Compound  Space group  Case  Method  Result  experiment
MgSc2O  R3m  -  r2SCAN+rVV10  calculated energy gap 0.00 eV  -
InPd$_5$  R32, no. 155  -  HSE06  C$_{33}$ 254.4 GPa; C$_{44}$ 35.71 GPa; Poisson's ratio from the Hill-averaged bulk and shear moduli 0.377; v$_L$ (polycrystal) 4.347 km s⁻¹; polycrystalline shear wave velocity 1.934 km s⁻¹; Debye temperature derived from elastic moduli 259.7 K  -
SnCsTe$_3$  P$\bar{1}$, no. 2  -  LDA  ΔE$_f$ -0.50 eV per atom  -
Ca$_6$S$_5$Se  C2/m, no. 12  -2% uniaxial strain along [100]  HISS  calculated direct band gap 4.372 eV  -
Fe$_4$MoSc  F$\bar{4}$3m, no. 216  -  PET-OMat-S (machine-learned potential)  G$_{VRH}$ 61.24 GPa; Young's modulus (Voigt–Reuss–Hill average) 155.3 GPa; C$_{11}$ 176.1 GPa; C$_{12}$ 79.25 GPa; C$_{44}$ 71.64 GPa; Poisson's ratio from the Hill-averaged bulk and shear moduli 0.268  -
SiO$_2$  Ibam, no. 72  -1.2% biaxial strain in the (010) plane  r²SCAN  cell length a 4.791 angstrom; b lattice parameter 10.82 angstrom; c-axis length 8.822 angstrom; ρ 2.618 g/cc; mean NN distance 1.607 angstrom; shortest Si nearest-neighbour distance 1.604 angstrom  unstrained SiO2 (phase not stated): density = 2.65 g/cm³ (crystalline)
AlYLi$_2$SeS$_3$  Pm, no. 6  -  AM05  hole eff. mass (directional harmonic avg.) 0.465 m_e  -
Cu$_4$Ca$_4$SbAs$_3$  I4mm, no. 107  at 5 GPa  r²SCAN  calculated energy gap 0.00 eV  -